| Compound | Space group | Case | Functional | Isotropic ¹³C hyperfine coupling a [MHz] | Axial ¹³C hyperfine coupling b (A∥ = a + 2b) [MHz] | Net spin on the atom (in its Voronoi cell) [electrons] |
|---|---|---|---|---|---|---|
| C | Fd-3m | Ni on C's site, charge -2, spin 1, about C3v symmetry, nucleus: C with 4 C at 1.54 to 1.55 Å, 2.96 Å from the atom with the most spin, mean of 3 alike | DD-PBE0 on HSE06 geometries | 3.37 | 0.47 | 0.009 |
| 4H-SiC | P63mc | C on Si's site next to F on C's site, 4H polytype, charge +2, spin 1/2, on the hexagonal site of Si and the quasi-cubic site of C, about Cs symmetry, nucleus: C with 3 C at 1.56 to 1.57 Å, part of the defect and with the most spin | DD-PBE0 on HSE06 geometries | 85.8 | 54.6 | 0.516 |